{"compound": "orthorhombic perovskite LaYO3", "method": "derived from first-order quasi-harmonic phonons in HSE06 (with r²SCAN's k-mesh correction)", "absolute difference between the HSE06 mean linear thermal expansion coefficient from 300 to 1000 K and 5 × 10⁻⁶/K [×10⁻⁶ K⁻¹]": 3.2}